{"formula": "Rh thermal ALD on Rh(111) with RhH(PF3)4 as the precursor and CH3OH as the co-reactant", "case": "doses: 10 Pa for 2 s then 100 Pa for 10 s, with 5 s purges", "xc": "a mean-field microkinetic model on r2SCAN+rVV10//rev-vdW-DF2 (worse than guessing on published processes)", "remark": "this model missed its lab check; the slab's lower magnetic state isn't used; unlimited, CVD-like growth from an endless supply of gas, with solid C favoured", "net Rh growth per cycle (100 °C) [atoms/nm²]": 4.9}
{"formula": "thermal atomic layer deposition of RhSi from cyclopentadienylrhodium dicarbonyl and then SiH3Cl on the silicon-terminated RhSi(011) surface (MnP structure, b < a < c)", "case": "doses: 10 Pa for 2 s then 100 Pa for 10 s, with 5 s purges", "xc": "a mean-field microkinetic model on optB88-vdW//rev-vdW-DF2 (worse than guessing on published processes)", "remark": "this model missed its lab check; the model has no sink for the precursor's carbon, so any that stays limits growth; some by-products' volatility is assumed; self-limited growth", "net Rh growth per cycle (400 °C) [atoms/nm²]": 8.3, "net Si growth per cycle (400 °C) [atoms/nm²]": 11}